Crystal; Space group; Case; Theory; Energy increase ΔE relative to the unsheared crystal at 21% shear strain [meV/atom]; Energy increase ΔE relative to the unsheared crystal at 24.5% shear strain [meV/atom]
Ni2Si (dinickel silicide); Pnma; Co2Si structure with b < a < c, sheared on the (010) plane in the [001] direction, remaining stresses relaxed to zero; r2SCAN; 63.7; 77.0